CdMoTe2 [Cm, No. 8] was studied in r2SCAN+rVV10, where its average volume per atom equals 30.2 Å3/atom. Ba3P2F4 [C222] was studied in r²SCAN, where its bulk elastic modulus equals 48 GPa. Fe4Rh3Pd [P4/mmm, No. 123] was studied in r²SCAN, where its density equals 9.80 g/cm3, its formation energy with respect to competing phases equals 43 meV atom⁻¹, its cohesion energy equals 5.06 eV per atom and its total density of states (TDOS) at E_F equals 0.92 per eV per atom. Within r2SCAN+rVV10, TaPd2Se4 [C2/m, No. 12] is found to have an enthalpy of formation of -0.58 eV per atom. Sc11TiCo7B16(0001) surface [P6/mmm, No. 191] was studied in r²SCAN, where its γ_surf equals 1.83 J/m2. Within r²SCAN, W4Si3 [I4/mcm, No. 140] is found to have an average volume per atom of 14.1 Å3/atom. Within r2SCAN+rVV10, TlGeTe [R-3m, No. 166] is found to have a magnetic moment per atom of 0.00 μB/atom. The (120) surface of V2P [Amm2] was studied in r²SCAN, where its γ_surf equals 2.31 J/m2. Within r2SCAN+rVV10, NiSi2S5 [I212121, No. 24] is found to have a magnetic moment per atom of 0.00 μB/atom. Within r2SCAN+U, KSrTiRuO6 [F-43m] is found to have a density of 5.19 g/cm3 and a total density of states (TDOS) at E_F of 0.032 per eV per atom. Within r2SCAN+rVV10, Hf2S5 [P42/nmc, No. 137] is found to have a magnetic moment per atom of 0.00 μB/atom. Within r²SCAN, Mg2Ga2Tc2O9 [P-3c1] is found to have an average volume per atom of 10.3 Å3/atom.